DFT results

gaseous SbCl2(NEt2), name: dichloro(diethylamido)antimony | r²SCAN-D4//ωB97X-D3(BJ) (remark: not checked against measurements) | VIE: 8.24 eV | EA_ad: 1.54 eV | vertical photodetachment energy of the anion: 2.86 eV
a-InZnO (In:Zn = 1:1), Zn atom (neighbours O at 1.85, 1.93 and 2.02 Å; H at 1.86 Å; nearest metal Zn at 2.84 Å; 1.86 Å from the defect) at an O vacancy holding one H (charge +1; as H on metal; the missing O was bonded to 1 In and 3 Zn; nearest metals In at 1.8 Å, Zn at 2.1 Å, Zn at 2.3 Å, Zn at 3.1 Å and Zn at 3.3 Å) | LAK on r²SCAN geometries (remark: such values missed their lab check; a learned potential made the glass; includes a lasting rearrangement of the glass) | ⁶⁷Zn C_Q: -31.2 MHz | ηQ: 0.66